Calculated properties

According to GGA-PBEsol, ordered Ba0.5Sr0.5Ga2Te4 (C2, #5) (remark: doubtful: the gap is so narrow that the bands may be crossed or inverted) has a theoretical direct band gap of 0.534 eV.